Simulation summary

Compound	System	Method	Remark	C_Q(¹⁷O) [MHz]	Quadrupolar asymmetry parameter η_Q
amorphous InGaZnO4 (cooled at 3 K/ps)	O atom (bonded to 1 In, 2 Ga and 1 Zn; 2.82 Å from the defect) at an O vacancy (charge +2; the missing O was bonded to 2 In, 1 Ga and 1 Zn; nearest metals In at 2.3 Å, Zn at 2.4 Å, In at 2.4 Å, Ga at 2.7 Å and Zn at 3.2 Å)	DFT (r2SCAN)	such values missed their lab check; a learned potential made the glass	-3.55	0.55